In2Al2PAs3 (R3m) | PBEsol | calculated lowest direct band-gap energy E_dir: 0.671 eV